Mg4TeSe3 (space group R3m, no. 160), neutral Se vacancy (V_Se), Wyckoff position 3a at (0, 0, 0.06), Se-rich limit
functional: r2SCAN+rVV10
formation energy of the unrelaxed defect: 4.90 eV
net magnetic moment change Δμ: 0.0 Bohr magnetons